[optB88-vdW] MnP-type iridium monosilicide: density of states within about 0.4 eV of the Fermi level = 0.408 states/eV per atom
[DFT-LDA] SrGaP in P4/nmm (remark: without LO-TO splitting): highest zone-center phonon = 359 cm⁻¹
[r²SCAN+D3(BJ)] Cu2O6SnTi in #25 (remark: not the ground state; without LO-TO splitting): highest zone-center phonon = 758 cm⁻¹
[HSEsol] zinc-blende ZnSe in F-43m, +3% uniaxial strain along [110]: calculated smallest direct gap = 2.145 eV; vs measured: unstrained ZnSe (F-43m): band gap = 2.58 eV (298 K)
[HSE06+BSE] IrPS in #198: refractive index at 589 nm with excitons = 3.934
[GGA-PBEsol] Al2As3Ga4P3 in #156 (remark: doubtful): mean electronic relative permittivity = 10.60, mean lattice thermal conductivity at 300 K = 33.18 W/(m K), lattice thermal conductivity across the c axis at 300 K = 38.85 W/(m K), lattice thermal conductivity along the c axis at 300 K = 21.84 W/(m K), mean lattice thermal conductivity at 300 K with a single isotope of each element = 33.89 W/(m K), long-wavelength refractive index (mean over directions) = 3.256
[r²SCANh] AgInO4Zn2 in #121, -3% uniaxial strain along [110], other dimensions held: calculated smallest direct gap = 0.880 eV, energy relative to the unstrained cell = 6.761 meV/atom, uniaxial stress, positive in tension = -5.316 GPa
[r2SCAN meta-GGA] Cu2CdSnSTe3 in Cm, at 1.5 GPa: longest distance from Cu to its first shell of neighbours = 2.269 Å, change in volume = -2.609 %
[GGA-PBEsol] MoRh3Ru3W in #38 (remark: without LO-TO splitting): highest zone-center phonon = 260 cm⁻¹
[HISS] Ru3Ti in #194 (remark: without LO-TO splitting): highest zone-center phonon = 249 cm⁻¹
[HSE06 hybrid DFT] ZnHgSeTe in P3m1, +3% biaxial strain in the (001) plane, other dimensions held: calculated band gap = 0.15 eV
[HSE06 hybrid DFT] Sr2CaAl in P4mm: density of states within about 0.2 eV of the Fermi level = 0.759 states/eV per atom, mean Fermi velocity = 4.073 10⁵ m/s, shear modulus (Hill average) = 13.16 GPa, Young's modulus (Hill average) = 32.22 GPa, elastic constant C11 = 36.13 GPa, elastic constant C12 = 10.24 GPa
[AM05] MnTa2 in #139: volume = 15.1 Å³ per atom
[r2SCAN meta-GGA] ordered MgSe0.5Te0.5 in #166, +0.5% uniaxial strain along [1-100]: energy relative to the unstrained cell = 0.167 meV/atom, uniaxial stress, positive in tension = 0.472 GPa
[GGA-PBEsol] Au2Cs2S4Ti in #21: transverse speed of sound in a polycrystal = 1.798 km/s, elastic Debye temperature = 200.5 K
[GGA-PBEsol] AlAsGa3Sb3 in #25, +1.2% biaxial strain in the (100) plane: volume = 27.5 Å³ per atom
[r2SCAN meta-GGA] Br5GaK4 in #79, +2% biaxial strain in the (001) plane: strain normal to the (001) plane = -0.483 %
[DD-r²SCANH] AlAsCa2O6 in #225: calculated smallest direct gap = 5.504 eV
[r2SCAN meta-GGA] CsNaSe4Y2 in #187: formation energy = -2.01 eV per atom
[PET-MAD-S 1.6 (machine-learned potential)] Hf3N2TiZr4 in #69: volume = 17.9 Å³ per atom
[r2SCAN meta-GGA] Ga3PNSb in Cm: mean distance from P to its 4 nearest neighbours = 2.389 Å, mean distance from N to its 4 nearest neighbours = 2.105 Å
[TM] NaRhS2 in #166: formation energy = -0.83 eV per atom
[optPBE-vdW] HgZn5Se6 in C222: volume = 25.0 Å³ per atom
[PET-MAD-S 1.6 (machine-learned potential)] As5B2Ga2In in #44: volume = 19.6 Å³ per atom